According to r2SCAN+SOC, Pr2Ag2O5 in C2/m has a net magnetic moment of 0.36 μB/atom.